Computed values

WMoPt4 intermetallic (space group Pmmm), (101) surface plane; DFT-r2SCAN; surface energy 2.21 J m⁻²
NiSi2 (space group Fm-3m), (331) surface, no spin; DFT-r2SCAN; surface energy 1.24 J m⁻²
Nb2Ni5Si3P3S2 (0001) (space group P3m1), spin polarisation off; DFT-r2SCAN; surface energy 0.06 J m⁻²
zinc molybdenum nitride ZnMoN2 (space group P63mc), (10-13) surface plane; DFT-r2SCAN; surface energy 2.22 J m⁻²
Ir5Ge2B (211) (space group I4/mcm); DFT-r2SCAN (remark: perhaps lowered by a distortion); surface energy 0.51 J m⁻²
tantalum vanadium phosphide Ta3VP4 (space group Pmm2), (103) surface plane; DFT-r2SCAN; surface energy 2.30 J m⁻²
YIn7Ge7O24(CO4) (space group P1), (10-1) surface plane; DFT-r2SCAN; surface energy 0.95 J m⁻²
tantalum vanadium oxide TaVO5 (space group P2/c), (100) surface plane; r2SCAN+U+rVV10; surface energy 0.75 J m⁻²